{"compound": "rhombohedral ZrMgO3(20-25) surface", "space_group": "R-3, rhombohedral", "method": "r2SCAN meta-GGA", "surface energy [J/m²]": 1.30}
{"compound": "WFe2", "space_group": "P63/mmc", "system": "(11-21) surface", "method": "r2SCAN meta-GGA", "surface energy [J/m²]": 2.98}
{"compound": "orthorhombic Ni5Mn(151) surface", "space_group": "Cmmm, orthorhombic", "method": "r2SCAN meta-GGA", "surface energy [J/m²]": 2.44}
{"compound": "tetragonal CoTi10As5(301) surface", "space_group": "I422, tetragonal", "method": "r2SCAN meta-GGA", "surface energy [J/m²]": 1.85}
{"compound": "hexagonal Rb2Te2(10-11) surface", "space_group": "P-62m, hexagonal", "method": "r2SCAN+rVV10", "surface energy [J/m²]": 0.26}
{"compound": "orthorhombic PtNa2Se2(023) surface", "space_group": "Cmc21, orthorhombic", "method": "r2SCAN+rVV10", "remark": "may be polar", "surface energy [J/m²]": 0.70}
{"compound": "Sc3RuSi3", "space_group": "Pnma", "system": "(102) surface", "method": "r2SCAN meta-GGA", "surface energy [J/m²]": 1.69}
{"compound": "tetragonal Sn4RuMg(100) surface", "space_group": "I4/mcm, tetragonal", "method": "r2SCAN+rVV10", "surface energy [J/m²]": 0.98}